DFT results

r2SCAN with HSE06 band edges run on Ca3Al2As4 in C2/c, As vacancy, site 8f at 0.15 0.09 0.94 (remark: further charges may be stable) finished: zero phonon line (hole capture at charge 0) = 1.00 eV, relaxation energy (hole capture at charge 0) = 0.38 eV, mean phonon energy (hole capture at charge 0) = 25 meV, lower bound on the Huang Rhys factor (hole capture at charge 0) = 15.4, classical barrier to nonradiative capture (hole capture at charge 0) = 0.24 eV, emission peak if radiative (hole capture at charge 0) = 0.61 eV